{"formula": "PdPtZr3Hf3", "sg": "R3", "xc": "PBEsol", "formation energy from the elements [eV atom⁻¹]": -0.44}
{"formula": "Cu3Ni2", "sg": "Immm", "case": "biaxial ε∥ = +2%, (100) plane", "xc": "HSE06", "mean density of states in a window of roughly ±0.2 eV centred on EF [states/eV per atom]": 0.313, "spin polarisation near the Fermi level [%]": -20.31, "max. atomic spin moment ms [μ_B]": 0.917}